{"compound": "Rb2CoI4", "space_group": "P2_1/m", "system": "neutral missing rubidium atom (11-fold site), 28-atom cell", "method": "HSE06", "remark": "doubtful: the run may have ended in a false, metastable or unconverged electronic or spin state", "computed widest gap near the Fermi level [eV]": 2.741, "net spin moment of the cell [μB]": 12.99, "largest spin moment on one atom [μB]": 2.599}
{"compound": "Pd7CuAs2", "space_group": "I4/mmm", "system": "(100) face, 4.0 Å film", "method": "r2SCAN", "surface energy [J/m2]": 1.22}
{"compound": "CsBe2I5", "space_group": "C2", "system": "Te substituting for I (site 1 of 3), 1 in 20", "method": "r2SCAN+D3(BJ)-ATM", "net spin moment of the cell [μB]": 1, "largest spin moment on one atom [μB]": 0.364}
{"compound": "NbCrTe5", "space_group": "P2_1/m", "method": "r2SCAN", "remark": "without LO-TO splitting", "highest zone-center phonon [cm-1]": 244}
{"compound": "MgAg2In", "space_group": "Fm-3m", "system": "(110) face, 7.0 Å film", "method": "PET-OMat-S (machine-learned potential)", "surface energy [J/m2]": 0.61}
{"compound": "Ti8N4O", "space_group": "P-4m2", "system": "neutral missing nitrogen atom (site 1 of 3), 26-atom cell, from the pure elements", "method": "HSE06", "remark": "doubtful: it includes the strain energy of another functional's geometry", "formation energy [eV]": 3.58}
{"compound": "LaScNiS3", "space_group": "P2_1/m", "system": "chlorine-for-sulfur substitution (4-fold site), 1 in 12", "method": "r2SCAN+rVV10", "substitution energy [eV]": 0.55}
{"compound": "MgPb6S7", "space_group": "C2/m", "system": "(100) face, 12.9 Å film", "method": "PBEsol", "electron affinity [eV]": 3.35}
{"compound": "La3Pd3Ge", "space_group": "Imm2", "system": "(010) face, 10.8 Å film", "method": "HSE06", "remark": "doubtful: it includes the strain energy of another functional's geometry", "surface energy [J/m2]": 1.03}
{"compound": "CuGa2AsSe2", "space_group": "I-4m2", "method": "r2SCAN", "lattice constant a [Å]": 3.962, "lattice constant c [Å]": 16.93}
{"compound": "Zn4As7P", "space_group": "P1", "method": "r2SCAN", "computed band gap [eV]": 1.29}
{"compound": "NaAu3TiTe4", "space_group": "P-43m", "system": "selenium-for-tellurium substitution, 1 in 16", "method": "HSE06", "substitution energy [eV]": -0.34}
{"compound": "Ruddlesden–Popper Sr2LaMn2O7", "system": "neutral missing oxygen atom (site 1 of 3), 48-atom cell, from the pure elements", "method": "HSE06", "remark": "doubtful: it includes the strain energy of another functional's geometry", "formation energy [eV]": 2.37}
{"compound": "MoPd2Si3", "space_group": "Pmc2_1", "method": "PBEsol", "bulk modulus [GPa]": 195}
{"compound": "MgScAu2", "space_group": "P6_3/mmc", "method": "PBEsol", "elastic constant C33 [GPa]": 203.8, "elastic constant C44 [GPa]": 22.94, "Poisson's ratio (Hill average)": 0.348, "longitudinal speed of sound in a polycrystal [km/s]": 3.896, "transverse speed of sound in a polycrystal [km/s]": 1.883, "elastic Debye temperature [K]": 236.5}
{"compound": "La2ScGe2", "system": "(100) film, about 8 Å thick (on the ordered crystal's own axes)", "method": "HSE06", "work function [eV]": 2.46}
{"compound": "Rh4Sn3As", "space_group": "Pm", "system": "platinum-for-rhodium substitution (next to 1 As, 2 Rh and 5 Sn), 1 in 16", "method": "HSE06", "density of states within about 0.4 eV of the Fermi level [states/eV per atom]": 0.270}
{"compound": "Hg2Zn5S6Te", "space_group": "R3m", "method": "r2SCAN+D3(BJ)", "computed gap between filled and empty levels [eV]": 0.048}
{"compound": "CdAl2SnO6", "space_group": "R3", "system": "sodium-for-cadmium substitution, 1 in 7", "method": "r2SCANh", "computed widest gap near the Fermi level [eV]": 3.412, "largest spin moment on one atom [μB]": 0.039}
{"compound": "zinc-blende SiSn", "method": "HSE06", "computed widest gap near the Fermi level [eV]": 1.085, "computed gap between filled and empty levels [eV]": 1.085}
{"compound": "Ca2Ag", "space_group": "Pnma", "method": "r2SCAN+SOC", "density of states within about 0.4 eV of the Fermi level [states/eV per atom]": 0.742}
{"compound": "ZnAl4As4Se", "space_group": "R3m", "method": "PBEsol", "remark": "without LO-TO splitting", "highest zone-center phonon [cm-1]": 381}
{"compound": "Mo2Ir3B5", "space_group": "Imm2", "system": "neutral missing boron atom (site 1 of 3), 50-atom cell, from the pure elements", "method": "r2SCAN+SOC", "remark": "doubtful: it includes the strain energy of another functional's geometry", "formation energy [eV]": 1.42}
{"compound": "Pt3Cu5", "space_group": "Cmmm", "method": "r2SCAN", "lattice constant a [Å]": 7.233, "lattice constant b [Å]": 7.578, "lattice constant c [Å]": 3.802}